| crystal | symmetry | system | theory | result |
|---|---|---|---|---|
| Ge(TeO3)2 | P2_1/c, no. 14 | interstitial H, at the defect's most favorable μ limit | r²SCAN with HSE06 band edges | formation energy with Fermi level in mid gap 0.81 eV |
| stannite Cu2FeSnS4 | - | (101) surface plane, top layer half a layer of Sn, then S | r²SCAN | surface energy 0.63 J/m2 |